Calculated properties

## HgZn3C4O12 (R32, #155)
r2SCAN meta-GGA results
theoretical E_gap: 2.6 eV

## Mn3Tl2O8 (C2/m, #12)
HSE06 hybrid DFT results
theoretical E_gap: 0.6 eV

## Li6AgF12 (R-3)
r2SCAN meta-GGA results
theoretical E_gap: 0.0 eV

## K3SbSeS3 (R3c)
HSE06 hybrid DFT results
theoretical E_gap: 3.1 eV

## (VO)2P2O7 (Pbcn)
HSE06 hybrid DFT results
theoretical E_gap: 3.6 eV

## Y2Mg3Ag2 (C2/m)
r2SCAN meta-GGA results
theoretical E_gap: 0.0 eV

## Ra2AsBr (R-3m, #166)
HSE06 hybrid DFT results
theoretical E_gap: 1.8 eV

## SnThIn2Te4 (P2/m, #10)
HSE06 hybrid DFT results
theoretical E_gap: 0.6 eV